Formula & Symmetry & Functional & Remark & Energy of formation [eV per atom] \\
\hline
Mg₄In₃Sn & P4/mmm & DFT-HSE06 & doubtful: it includes the strain energy of another functional's geometry & -0.11 \\